When oxygen vacancy (V_O) in amorphous indium gallium oxide with In:Ga = 1:5 (180-atom sample no. 8, Fermi level at the conduction band minimum, against ½O2) is calculated with HISS (remark: a learned potential made the glass; not checked against measurements), the formation energy at the most stable site (charge +2) is 3.53 eV and the formation energy at the most stable site (charge 0) is 3.28 eV. We ran HSE06 on a-In-Ga-Zn-O (In:Ga:Zn = 4:2:3) containing an H_i defect (mean over samples, Fermi level at the conduction band minimum, against ½H2) (remark: a learned potential made the glass; not checked against measurements) and found that its formation energy at the most stable site (charge +1) is -1.33 eV and its formation energy at the most stable site (charge -1, counting only the hydride at -1) is 0.59 eV. When interstitial H in amorphous In-Zn oxide (In:Zn = 1:3) (153-atom sample no. 1, Fermi level at the conduction band minimum, against ½H2) is calculated with r²SCAN (remark: a learned potential made the glass; not checked against measurements), the formation energy at the most stable site (charge +1) is -1.33 eV and the formation energy at the most stable site (charge -1, counting only the hydride at -1) is 1.22 eV. We ran r²SCAN on a-In-Ga-Zn-O (In:Ga:Zn = 1:3:6) containing an H_i defect (154-atom sample no. 4, Fermi level at the conduction band minimum, against ½H2) (remark: a learned potential made the glass; not checked against measurements) and found that its formation energy at the most stable site (charge +1) is -0.88 eV and its formation energy at the most stable site (charge -1, counting only the hydride at -1) is -0.05 eV. When interstitial H in amorphous InGaZnO4 of low density (4.75 g/cm³) (168-atom sample no. 4, Fermi level at the conduction band minimum, against ½H2) is calculated with r²SCAN (remark: a learned potential made the glass; not checked against measurements), the formation energy at the most stable site (charge +1) is -1.15 eV, the formation energy at the most stable site (charge -1, counting only the hydride at -1) is 0.16 eV and the formation energy at the most stable site (charge -1, as a hydroxyl beside two trapped electrons) is -0.16 eV. When a-In-Ga-Zn-O (In:Ga:Zn = 1:1:2) containing an H_i defect (162-atom sample no. 1, Fermi level at the conduction band minimum, against ½H2) is calculated with HSE06 (relaxed in HSE06) (remark: a learned potential made the glass; not checked against measurements; includes a lasting rearrangement of the glass), the formation energy at the most stable site (charge -1, as a hydroxyl beside two trapped electrons) is -0.15 eV. When a-In-Zn-O (In:Zn = 1:2) containing an H_i defect (156-atom sample no. 1, Fermi level at the conduction band minimum, against ½H2) is calculated with DD-PBE0 (remark: a learned potential made the glass; not checked against measurements; includes a lasting rearrangement of the glass), the formation energy at the most stable site (charge -1, as a hydroxyl beside two trapped electrons) is 0.33 eV. When a-Ga-Zn-O (Ga:Zn = 1:2) containing an H_i defect (156-atom sample no. 5, Fermi level at the conduction band minimum, against ½H2) is calculated with HISS (remark: a learned potential made the glass; not checked against measurements; includes a lasting rearrangement of the glass), the formation energy at the most stable site (charge -1, as a hydroxyl beside two trapped electrons) is -0.75 eV. We ran HISS on a-In-Ga-Zn-O (In:Ga:Zn = 2:2:1) containing an H_i defect (168-atom sample no. 6, Fermi level at the conduction band minimum, against ½H2) (remark: a learned potential made the glass; not checked against measurements; includes a lasting rearrangement of the glass) and found that its formation energy at the most stable site (charge -1, as a hydroxyl beside two trapped electrons) is -0.13 eV. When a-In-Zn-O (In:Zn = 1:5) containing an H_i defect (150-atom sample no. 3, Fermi level at the conduction band minimum, against ½H2) is calculated with DD-PBE0 (remark: a learned potential made the glass; not checked against measurements), the formation energy at the most stable site (charge +1) is -0.82 eV and the formation energy at the most stable site (charge -1, counting only the hydride at -1) is -0.10 eV. We ran HSE06 (relaxed in HSE06) on a-In-Ga-O (In:Ga = 1:2) containing an H_i defect (180-atom sample no. 8, Fermi level at the conduction band minimum, against ½H2) (remark: a learned potential made the glass; not checked against measurements) and found that its formation energy at the most stable site (charge +1) is -1.02 eV and its formation energy at the most stable site (charge -1, counting only the hydride at -1) is 0.73 eV. When interstitial H in amorphous In-Zn oxide (In:Zn = 2:1) (168-atom sample no. 5, Fermi level at the conduction band minimum, against ½H2) is calculated with HISS (remark: a learned potential made the glass; not checked against measurements; the trap may ionise in a larger cell; includes a lasting rearrangement of the glass), the formation energy at the most stable site (charge -1, as a hydroxyl beside two trapped electrons) is 0.34 eV. We ran HSE06 (relaxed in HSE06) on an O vacancy in amorphous In-Ga-Zn oxide (In:Ga:Zn = 3:2:1) (174-atom sample no. 1, Fermi level at the conduction band minimum, against ½O2) (remark: a learned potential made the glass; not checked against measurements) and found that its formation energy at the most stable site (charge +2) is 2.14 eV and its formation energy at the most stable site (charge 0) is 2.34 eV. We ran HISS on a-In-Ga-Zn-O (In:Ga:Zn = 2:1:1) containing an H_i defect (171-atom sample no. 2, Fermi level at the conduction band minimum, against ½H2) (remark: a learned potential made the glass; not checked against measurements) and found that its formation energy at the most stable site (charge +1) is -0.66 eV, its formation energy at the most stable site (charge -1, counting only the hydride at -1) is 0.38 eV and its formation energy at the most stable site (charge -1, as a hydroxyl beside two trapped electrons) is -0.58 eV. We ran DD-PBE0 on a-In-Ga-Zn-O (In:Ga:Zn = 5:1:3) containing an H_i defect (168-atom sample no. 2, Fermi level at the conduction band minimum, against ½H2) (remark: a learned potential made the glass; not checked against measurements) and found that its formation energy at the most stable site (charge +1) is -1.34 eV and its formation energy at the most stable site (charge -1, counting only the hydride at -1) is 0.04 eV. We ran HSE06 (relaxed in HSE06) on interstitial H in amorphous Ga-Zn oxide (Ga:Zn = 1:1) (mean over samples, Fermi level at the conduction band minimum, against ½H2) (remark: a learned potential made the glass; not checked against measurements) and found that its formation energy at the most stable site (charge +1) is -0.40 eV and its formation energy at the most stable site (charge -1, counting only the hydride at -1) is 0.04 eV. When interstitial H in amorphous In2O3 (mean over samples, Fermi level at the conduction band minimum, against ½H2) is calculated with DD-PBE0 (remark: a learned potential made the glass; not checked against measurements), the formation energy at the most stable site (charge +1) is -1.41 eV and the formation energy at the most stable site (charge -1, counting only the hydride at -1) is 0.81 eV. When a-In-Ga-Zn-O (In:Ga:Zn = 1:2:1) containing an H_i defect (171-atom sample no. 5, Fermi level at the conduction band minimum, against ½H2) is calculated with HISS (remark: a learned potential made the glass; not checked against measurements), the formation energy at the most stable site (charge +1) is -0.38 eV and the formation energy at the most stable site (charge -1, counting only the hydride at -1) is -0.33 eV. When an O vacancy in amorphous In-Ga oxide (In:Ga = 3:1) (180-atom sample no. 5, Fermi level at the conduction band minimum, against ½O2) is calculated with HSE06 (remark: a learned potential made the glass; not checked against measurements), the formation energy at the most stable site (charge 0) is 2.26 eV. We ran r²SCAN on a-In-Zn-O (In:Zn = 1:1) containing an H_i defect (162-atom sample no. 4, Fermi level at the conduction band minimum, against ½H2) (remark: a learned potential made the glass; not checked against measurements; corrected for the glass's own relaxation) and found that its formation energy at the most stable site (charge +1) is -1.76 eV. We ran HISS on oxygen vacancy (V_O) in amorphous indium gallium oxide with In:Ga = 1:1 (180-atom sample no. 1, Fermi level at the conduction band minimum, against ½O2) (remark: a learned potential made the glass; not checked against measurements; corrected for the glass's own relaxation) and found that its formation energy at the most stable site (charge +2) is 2.67 eV. We ran DD-PBE0 on interstitial H in amorphous In-Ga-Zn oxide (In:Ga:Zn = 2:3:1) (174-atom sample no. 2, Fermi level at the conduction band minimum, against ½H2) (remark: a learned potential made the glass; not checked against measurements) and found that its formation energy at the most stable site (charge +1) is -0.93 eV and its formation energy at the most stable site (charge -1, counting only the hydride at -1) is -0.07 eV. We ran r²SCAN on a-In-Ga-Zn-O (In:Ga:Zn = 1:3:2) containing an H_i defect (168-atom sample no. 6, Fermi level at the conduction band minimum, against ½H2) (remark: a learned potential made the glass; not checked against measurements) and found that its formation energy at the most stable site (charge +1) is -0.76 eV, its formation energy at the most stable site (charge -1, counting only the hydride at -1) is 0.52 eV and its formation energy at the most stable site (charge -1, as a hydroxyl beside two trapped electrons) is 0.35 eV. When a-In-Sn-O (In:Sn = 9:1) containing an H_i defect (153-atom sample no. 5, Fermi level at the conduction band minimum, against ½H2) is calculated with r²SCAN (remark: a learned potential made the glass; not checked against measurements), the formation energy at the most stable site (charge +1) is -1.57 eV and the formation energy at the most stable site (charge -1, counting only the hydride at -1) is 1.75 eV. When amorphous Ga2O3 with an O vacancy (180-atom sample no. 5, Fermi level at the conduction band minimum, against ½O2) is calculated with DD-PBE0 (remark: a learned potential made the glass; not checked against measurements; corrected for the glass's own relaxation), the formation energy at the most stable site (charge +2) is 4.20 eV and the formation energy at the most stable site (charge 0) is 2.75 eV. We ran HSE06 (relaxed in HSE06) on a-Ga-Zn-O (Ga:Zn = 5:1) containing an H_i defect (174-atom sample no. 8, Fermi level at the conduction band minimum, against ½H2) (remark: a learned potential made the glass; not checked against measurements) and found that its formation energy at the most stable site (charge +1) is -0.16 eV, its formation energy at the most stable site (charge -1, counting only the hydride at -1) is 0.30 eV and its formation energy at the most stable site (charge -1, as a hydroxyl beside two trapped electrons) is 0.12 eV. When a-In-Ga-Zn-O (In:Ga:Zn = 1:1:4) containing an H_i defect (156-atom sample no. 1, Fermi level at the conduction band minimum, against ½H2) is calculated with r²SCAN (remark: a learned potential made the glass; not checked against measurements; the trap may ionise in a larger cell), the formation energy at the most stable site (charge -1, as a hydroxyl beside two trapped electrons) is 0.23 eV. When a-In-Ga-O (In:Ga = 2:1) containing an H_i defect (180-atom sample no. 3, Fermi level at the conduction band minimum, against ½H2) is calculated with DD-PBE0 (remark: a learned potential made the glass; not checked against measurements; includes a lasting rearrangement of the glass), the formation energy at the most stable site (charge -1, as a hydroxyl beside two trapped electrons) is -0.07 eV. We ran HISS on V_O in a-In-Ga-Zn-O (In:Ga:Zn = 1:4:1) (174-atom sample no. 4, Fermi level at the conduction band minimum, against ½O2) (remark: a learned potential made the glass; not checked against measurements) and found that its formation energy at the most stable site (charge +2) is 3.78 eV and its formation energy at the most stable site (charge 0) is 2.50 eV. When a-In-Zn-O (In:Zn = 5:1) containing an H_i defect (174-atom sample no. 5, Fermi level at the conduction band minimum, against ½H2) is calculated with HSE06 (remark: a learned potential made the glass; not checked against measurements), the formation energy at the most stable site (charge +1) is -1.66 eV and the formation energy at the most stable site (charge -1, counting only the hydride at -1) is 0.90 eV. We ran r²SCAN on V_O in a-In-Ga-Zn-O (In:Ga:Zn = 3:1:2) (168-atom sample no. 4, Fermi level at the conduction band minimum, against ½O2) (remark: a learned potential made the glass; not checked against measurements; corrected for the glass's own relaxation) and found that its formation energy at the most stable site (charge +2) is 1.38 eV and its formation energy at the most stable site (charge 0) is 2.14 eV. When a-Ga-Zn-O (Ga:Zn = 2:1) containing an H_i defect (168-atom sample no. 3, Fermi level at the conduction band minimum, against ½H2) is calculated with HSE06 (remark: a learned potential made the glass; not checked against measurements; includes a lasting rearrangement of the glass), the formation energy at the most stable site (charge -1, as a hydroxyl beside two trapped electrons) is -0.08 eV.